Calculated properties

rev-vdW-DF2 on r2SCAN+rVV10 geometries gives the reaction P-O + H2S → P-SH + H-O of one molecule with one P-O bond in borophosphosilicate glass with three B and two P to 14 Si (modelled as Si28B6P4O75) (at one 1.59 Å bond picked as typical, with the attacked P bonded to 4 O, and the leaving O to 1 P and 1 Si at an angle of 129° to the bond) (remark: not checked against measurements; the glass is a bond-switching model) an initial-state energy (molecule next to the bond) referenced to the free gas and the bare glass of 0.48 eV.
r2SCAN on r2SCAN+rVV10 geometries predicts that the reaction La-O + NH3 → La-NH2 + H-O of one molecule with one La-O bond in vitreous La<sub>2</sub>O<sub>3</sub> (at one representative 2.36 Å La–O bond, attacked La coordinated by 6 O, leaving O by 4 La at 100°, 120° and 133° to that bond) (remark: not checked against measurements; a learned potential made the glass; other bonds change too; the search is unsure in glasses with a metal) has an initial-state energy (molecule next to the bond) referenced to the free gas and the bare glass of 0.54 eV.
rev-vdW-DF2 on r2SCAN+rVV10 geometries predicts that the reaction Ge-Ge + H2S → Ge-SH + H-Ge of one molecule with one Ge-Ge bond in amorphous GeSe (at one 2.6 Å bond picked for a low transition state, with the attacked Ge bonded to 2 Se and 1 Ge, and the leaving Ge to 2 Se and 2 Ge at angles of 103°, 110° and 127° to the bond) (remark: not checked against measurements; a learned potential made the glass; includes a lasting rearrangement of the glass) has an initial-state energy (molecule next to the bond) referenced to the free gas and the bare glass of 0.20 eV.
PBE0-D3(BJ) on r2SCAN+rVV10 geometries gives the reaction C-C + HBr → C-Br + H-C of one molecule with one C-C bond in hydrogenated amorphous carbon (a-C:H) with 36% H (modelled as C96H54) (at one 1.58 Å bond picked for a low transition state, with the attacked C bonded to 1 H and 2 C, and the leaving C to 4 C at angles of 91°, 113° and 133° to the bond) (remark: not checked against measurements; the glass is a bond-switching model) an initial-state energy (molecule next to the bond) referenced to the free gas and the bare glass of -0.51 eV.